Simulation summary

LaAuOTe (space group P4/nmm) by DFT (r2SCAN) → volume 22.1 Å³ per atom
Hf4Co4Ge7 (space group I4/mmm) by DFT (r2SCAN) → volume 14.8 Å³ per atom